First-principles data

formula	space group	case	functional	result
BaxCa1−xWO4 (x = 0.1)	I4_1/a	configurationally random alloy	r2SCAN meta-GGA	⟨dNN(Ba–O)⟩ 2.65 Å; ⟨dNN(Ca–O)⟩ 2.47 Å
ScxZr1−xNi2Sn (x = 0.75)	Fm-3m	configurationally random alloy	r2SCAN meta-GGA	⟨dNN(Sc–Ni)⟩ 2.71 Å; ⟨dNN(Zr–Ni)⟩ 2.67 Å
Zn(VxRh1−x)2O4 (x = 0.75)	I4_1/a	configurationally random alloy	r2SCAN+U	⟨dNN(V–O)⟩ 2.02 Å; ⟨dNN(Rh–O)⟩ 2.05 Å
Nb0.5W0.5S2	R3m	random alloy	r2SCAN+rVV10	⟨dNN(Nb–S)⟩ 2.46 Å; ⟨dNN(W–S)⟩ 2.41 Å
VxAl1−xB2 (x = 0.5)	P6/mmm	configurationally random alloy	r2SCAN meta-GGA	⟨dNN(V–B)⟩ 2.33 Å; ⟨dNN(Al–B)⟩ 2.33 Å
Ni2Ge0.5Fe0.5O4	Fd-3m	configurationally random alloy	r2SCAN+U	⟨dNN(Ge–O)⟩ 1.78 Å; ⟨dNN(Fe–O)⟩ 1.91 Å
GaxIr1−xAs (x = 0.733)	F-43m	configurationally random alloy	r2SCAN meta-GGA	⟨dNN(Ga–As)⟩ 2.46 Å; ⟨dNN(Ir–As)⟩ 2.38 Å
MoxZr1−xS2 (x = 0.95)	R3m	configurationally random alloy	r2SCAN+rVV10	⟨dNN(Mo–S)⟩ 2.40 Å; ⟨dNN(Zr–S)⟩ 2.52 Å
(GdxLa1−x)2Sn2O7 (x = 0.875)	Fd-3m	configurationally random alloy	r2SCAN meta-GGA	⟨dNN(Gd–O)⟩ 2.47 Å; ⟨dNN(La–O)⟩ 2.53 Å
Lu2Ru1.75Sn0.25O7	Fd-3m	configurationally random alloy	r2SCAN meta-GGA	⟨dNN(Ru–O)⟩ 1.99 Å; ⟨dNN(Sn–O)⟩ 2.04 Å
AlxMn1−xAs (x = 0.633)	F-43m	configurationally random alloy	r2SCAN meta-GGA	⟨dNN(Al–As)⟩ 2.46 Å; ⟨dNN(Mn–As)⟩ 2.48 Å
GeTe0.622Se0.378	R3m	random alloy	r2SCAN+rVV10	⟨dNN(Ge–Te)⟩ 2.81 Å; ⟨dNN(Ge–Se)⟩ 2.63 Å